| Compound | Symmetry | Case | Theory | Remark | Average electron effective mass [m₀] |
|---|---|---|---|---|---|
| CsO8P2Sb | P-3 | uniaxially strained by +1.6% along [0001] | r2SCAN | - | 1.05 |
| CHfO6Si | P1 | +3% (100) biaxial strain, out-of-plane dimension fixed | PBEsol | doubtful | 1.92 |
| ordered Ge1.5Si1.5N4 | Pm | under biaxial strain of -1.2% in the (100) plane | PBE+D3(BJ) | - | 0.42 |
| Mg3SSeTe | P3m1 | +1% uniaxial strain along [11-20] | PBE | - | 0.21 |
| BaCaHfO6Zr | F-43m | same cell size and shape as SrCaHfZrO6 | r2SCAN | - | 0.51 |
| O2PbSeZr | P4/mmm | - | LDA | - | 0.12 |
| Nb2O9Pb3Sn | Pm | - | rSCAN | doubtful | 1.68 |
| InGaAl4P6 | C222 | -1.5% uniaxial strain along [010] | WC | - | 0.34 |
| YAl3N4 | C2/m | - | PBEsol | - | 0.42 |
| CSi11 | C2 | - | r²SCAN+rVV10 | doubtful | 0.31 |
| ordered Ge0.2Si0.8C | R3m | - | LDA | - | 0.30 |
| AlVC2 | R3m | - | revPBE | - | 0.67 |